Within GGA-PBEsol, P42/nmc ZrO2 containing 6.25 cation% Sc, compensating O vacancies on 1.56% and further uncompensated O vacancies on 3.12% of the O sites (zero stress, one Zr30Sc2O61 special quasirandom structure (SQS)) (remark: the same calculation in r2SCAN+rVV10 missed its lab check) is found to have a total energy difference with respect to the polar Pca2_1 polymorph of 1.4 meV per formula unit. Atomic Cl_ads on the (110) face of NiAl (nickel monoaluminide) (Pm-3m, #221) (unreconstructed, with the step along [1-11], on the vicinal (5 4 -1) surface with terraces 10.5 Å wide, one Cl per 9.9 Å of step, with Cl at the step, bonded to 1 Ni of the step's edge, 1 Al of the terrace and 1 Ni of the terrace) was studied in GGA-PBEsol (remark: not checked against measurements; on a coarse k-mesh; may be a saddle), where its site energy referenced to the most favourable position at the step equals 0.56 eV.